Simulation summary

cubic Laves phase NbCr₂, -2.4% uniaxial strain along [110] by PET-OMat-S (machine-learned potential) -> E_strained − E_unstrained 4.372 meV atom⁻¹, σ_uniaxial (tensile > 0) -4.210 GPa
Au4SnSiBi4 (space group Pm), +1.5% biaxial strain in the (001) plane by DFT-PBEsol (remark: doubtful) -> E_strained − E_unstrained 1.947 meV atom⁻¹
InAl₂N₃ (space group I-4m2), +1.5% uniaxial strain along [110] by DFT-PBEsol -> E_strained − E_unstrained 1.237 meV atom⁻¹, σ_uniaxial (tensile > 0) 2.326 GPa
TiGeO₄ (space group I-4m2), -2.4% biaxial strain in the (110) plane by PBEsol+U -> E_strained − E_unstrained 10.60 meV atom⁻¹, mean in-plane stress σ_∥ (positive = tensile) -6.271 GPa
CaPbHf₂O₆ (space group Imm2), +3% biaxial strain in the (100) plane, other dimensions held by DFT-PBEsol (remark: doubtful: two programs disagree under PBEsol) -> E_strained − E_unstrained 28.03 meV atom⁻¹
GaAl₂BN₄ (space group I-42m), -3% biaxial strain in the (001) plane by DFT-r2SCAN -> E_strained − E_unstrained 21.97 meV atom⁻¹, mean in-plane stress σ_∥ (positive = tensile) -12.85 GPa
Ba₄O₃ (space group P-43m), +1.2% biaxial strain in the (111) plane by mBEEF -> E_strained − E_unstrained 1.158 meV atom⁻¹, mean in-plane stress σ_∥ (positive = tensile) 0.628 GPa
Hf₂SnS₃Se₃ (space group P3m1), +3% biaxial strain in the (0001) plane, other dimensions held by rVV10 -> E_strained − E_unstrained 18.71 meV atom⁻¹, mean in-plane stress σ_∥ (positive = tensile) 3.818 GPa
Bi₂SiO₅ (space group Cmc2₁), -3% uniaxial strain along [100], other dimensions held by DFT-r2SCAN -> E_strained − E_unstrained 5.220 meV atom⁻¹, σ_uniaxial (tensile > 0) -4.072 GPa
Cd₅SSe₃Te (space group R3m), -2.4% uniaxial strain along [11-20] by DFT (LDA) -> E_strained − E_unstrained 1.922 meV atom⁻¹, σ_uniaxial (tensile > 0) -0.973 GPa
In₃Ga₂P₂Sb₃ (space group C2), +1.6% biaxial strain in the (010) plane, other dimensions held by DFT-r2SCAN -> E_strained − E_unstrained 5.593 meV atom⁻¹, mean in-plane stress σ_∥ (positive = tensile) 1.888 GPa
Mg₂TiO₄ (space group P-3m1), +3% shear strain between [1-100] and [0001] by rigid-ion Morse (force field) -> E_strained − E_unstrained 1.554 meV atom⁻¹, shear stress component 1.422 GPa
Li₃N (space group Pm-3m), +3% uniaxial strain along [001], other dimensions held by DFT-PBEsol -> E_strained − E_unstrained 3.671 meV atom⁻¹, σ_uniaxial (tensile > 0) 3.021 GPa
chalcopyrite CdSiAs2 (space group I-42d), +1% biaxial strain in the (100) plane by PET-MAD-S 1.6 (machine-learned potential) -> E_strained − E_unstrained 1.342 meV atom⁻¹, mean in-plane stress σ_∥ (positive = tensile) 0.886 GPa
HgGaAlS3Se (space group P1), -2% biaxial strain in the (010) plane by SevenNet-l3i5 (machine-learned potential) -> E_strained − E_unstrained 4.090 meV atom⁻¹, mean in-plane stress σ_∥ (positive = tensile) -1.365 GPa
AlBNP (space group Pmc2₁), +3% biaxial strain in the (100) plane by PET-OMat-S+D3(BJ) (machine-learned potential) -> E_strained − E_unstrained 24.30 meV atom⁻¹, mean in-plane stress σ_∥ (positive = tensile) 10.83 GPa
Ta₃NbCo₄Ge₄ (space group P-43m), +0.5% uniaxial strain along [110] by rVV10 -> E_strained − E_unstrained 0.304 meV atom⁻¹, σ_uniaxial (tensile > 0) 1.224 GPa
BaHgAsH (space group P4/nmm), -1% biaxial strain in the (001) plane by DFT-HSE06 (remark: doubtful: it relaxed to a cell whose proportions differ from the given one's by over 8%) -> E_strained − E_unstrained 0.942 meV atom⁻¹, mean in-plane stress σ_∥ (positive = tensile) -0.701 GPa
laitakarite (Bi₄Se₃), -4.5% uniaxial strain along [1-100], other dimensions held by r2SCAN+D3(BJ)-ATM -> E_strained − E_unstrained 15.95 meV atom⁻¹, σ_uniaxial (tensile > 0) -3.821 GPa
CaCl2-type PtO₂, -4.5% uniaxial strain along [001], other dimensions held by WC -> E_strained − E_unstrained 32.25 meV atom⁻¹, σ_uniaxial (tensile > 0) -22.01 GPa
Ca₂ThS₄ (space group Cmmm), -1.5% uniaxial strain along [001] by DFT (LDA) -> E_strained − E_unstrained 1.746 meV atom⁻¹, σ_uniaxial (tensile > 0) -1.401 GPa
A15 Nb3Si (space group Pm-3n), +1% uniaxial strain along [110] by PET-MAD-S 1.6 (machine-learned potential) -> E_strained − E_unstrained 0.887 meV atom⁻¹, σ_uniaxial (tensile > 0) 1.681 GPa
LiNbO3-type MgTiO₃ (space group R3c), +1% uniaxial strain along [11-20] by DFT-PBEsol -> E_strained − E_unstrained 0.768 meV atom⁻¹, σ_uniaxial (tensile > 0) 2.432 GPa
BaSr2CaTe4 (space group P2/m), +0.5% biaxial strain in the (100) plane by rev-vdW-DF2 -> E_strained − E_unstrained 0.358 meV atom⁻¹, mean in-plane stress σ_∥ (positive = tensile) 0.304 GPa